DFT results

Within non-SCC DFTB (tight binding), beta-silicon nitride (P63 starting geometry) is found to have an energy relative to the P63/m phase of 0.00 meV/atom.